Task: estimate the transition-state theory on HSE06-D3(BJ)//r²SCAN+rVV10 result for the reaction OH* + PhCOOH → C7H5O2* + H2O (PhCOOH = benzoic acid) on a-SiO2 with a surface OH coverage of 4.1 per nm² (10 Pa gas pressure, 1.45 nm² cell) (remark: r2SCAN+rVV10 missed its lab check on sticking probabilities; an unconfirmed saddle; one patch of a glass that a learned potential made; the slab has a lower form; with estimated vibrations).
Answer: Arrhenius activation energy at 250 °C, relative to the adsorbed state 1.27 eV, log10[k(250 °C)/s⁻¹] for the adsorbed precursor state reacting 2.3, log10 of the back-reaction rate constant in s⁻¹ at 250 °C 6.3 and log10 of the reactive sticking coefficient at 250 °C -3.1